DFT results

[GGA-PBEsol] spinel MnO₂(001) surface, d_slab = 4.0 Å (remark: not the ground state): specific surface energy = 1.08 J m⁻²
[SevenNet-l3i5 (machine-learned potential)] tetragonal Co₃Ni (I4/mmm): incompressibility = 190 GPa
[LDA] trigonal NiCu₅(101̄0) surface (P3̄m1), d_slab = 8.7 Å: average DOS within approximately ±0.2 eV of the Fermi level = 0.544 states/eV per atom, largest local magnetic moment (spin contribution) = 0.001 μ_B
[GGA-PBEsol] Sc4TiIr5 (P4/mmm), V substituting for Ti, 1 in 4: average DOS within approximately ±0.4 eV of the Fermi level = 0.493 states/eV per atom, spin polarization around the Fermi energy = 8.89 %, total spin magnetic moment of the cell = 1.373 μ_B, largest local magnetic moment (spin contribution) = 0.903 μ_B